{"formula": "Pca2₁ HfO2 with 6.25% Nd on cation sites, compensated by vacancies on 1.56% of O sites", "case": "ε = -2% (biaxial), (111) film, Hf30Nd2O63 SQS supercell, uniform P reversal, oxygen moving across the cation planes via a Pbcm structure", "xc": "r2SCAN", "remark": "the same calculation in r2SCAN+rVV10 missed its lab check; real films switch at far lower fields", "ideal coercive field from the steepest point of the switching energy profile, forward [MV/cm]": 16.0, "intrinsic coercive field for backward switching, from the steepest slope of the energy path [MV/cm]": 17.4}
{"formula": "Sc,H-codoped polar orthorhombic Hf0.5Zr0.5O2 (Pca2₁) with Sc on 3.12% of cation sites and H on 1.56% of anion sites", "case": "zero stress, one Zr16Hf15ScO63H SQS supercell, coherent switching path through the t-phase", "xc": "LDA", "remark": "the same calculation in r2SCAN+rVV10 missed its lab check; real films switch at far lower fields", "ideal coercive field from the steepest point of the switching energy profile, forward [MV/cm]": 13.8, "intrinsic coercive field for backward switching, from the steepest slope of the energy path [MV/cm]": 13.6}
{"formula": "polar orthorhombic (Pca21) HfO2 with S on 6.25% of the anion sites", "case": "stress-free, Hf32O60S4 cell, uniform polarization reversal through the tetragonal structure", "xc": "LDA", "remark": "the same calculation in r2SCAN+rVV10 missed its lab check; the tetragonal structure is distorted; real films switch at far lower fields", "ideal coercive field from the steepest point of the switching energy profile, forward [MV/cm]": 25.9, "intrinsic coercive field for backward switching, from the steepest slope of the energy path [MV/cm]": 26.5}
{"formula": "polar Pca2₁ HfO2 with cation-site fractions of 3.12% Ba and 6.25% Ta", "case": "unstressed, a single quasi-random Hf29Ta2BaO64 supercell, uniform P reversal in which polar and spacer layers trade places", "xc": "r²SCAN+rVV10", "remark": "this method missed its lab check; real films switch at far lower fields", "ideal coercive field from the steepest point of the switching energy profile, forward [MV/cm]": 14.1, "intrinsic coercive field for backward switching, from the steepest slope of the energy path [MV/cm]": 11.8}